First-principles data

At the DFT (r2SCAN) level, La₅NiZn₂ (Pbam, orthorhombic) shows a density of states at the Fermi energy of 0.78 per eV per atom.
At the hybrid DFT (HSE06) level, KTlS (P2₁/m, monoclinic) shows a calculated bandgap energy of 2.19 eV.